Compound & Space group & System & Functional & Result \\
\hline
TlMnSbI6 & P312 & (11-20) surface, 3.8 Å film & HISS & largest local spin magnetic moment μ$_{spin}$ 4.669 Bohr magnetons \\
LaCrF6 & Fm-3m & - & r²SCAN+SOC & largest local spin magnetic moment μ$_{spin}$ 2.837 Bohr magnetons; maximum magnitude of the site-projected orbital moment 0.029 Bohr magnetons \\
PtSe₄V & C2/m & two-dimensional (2D) nanosheet, layer number N = 1 & rVV10 & largest local spin magnetic moment μ$_{spin}$ 1.083 Bohr magnetons \\
MnPt$_3$O$_8$ & - & sheet & r²SCAN & largest local spin magnetic moment μ$_{spin}$ 2.779 Bohr magnetons \\
monoclinic Ta$_2$TiO$_6$ & C2/m, No. 12 & - & HSE & largest local spin magnetic moment μ$_{spin}$ 0.923 Bohr magnetons \\
orthorhombic SrMgSi & Pnma, No. 62 & Sc incorporated on the Sr sublattice, on 1 of 16 sublattice sites & HSE & largest local spin magnetic moment μ$_{spin}$ 0.143 Bohr magnetons \\
La3NdTe4Cl4 & I4mm & - & HSE & largest local spin magnetic moment μ$_{spin}$ 2.851 Bohr magnetons \\
Co3In2O8 & C2/m & - & HISS & largest local spin magnetic moment μ$_{spin}$ 0.233 Bohr magnetons \\